1. Zr₃Pt (Pm-3n): r²SCAN+rVV10 mean absorption cross section per unit volume of a small sphere in water at wavelengths from 700 to 1350 nm 3.7 μm² per μm³, mean absorption cross section per unit volume of a small sphere in water at wavelengths from 400 to 700 nm 14.4 μm² per μm³
2. Lu₂Cd₃Sn₃ (R-3m): r²SCAN+rVV10 mean absorption cross section per unit volume of a small sphere in water at wavelengths from 700 to 1350 nm 3.0 μm² per μm³, mean absorption cross section per unit volume of a small sphere in water at wavelengths from 400 to 700 nm 13.6 μm² per μm³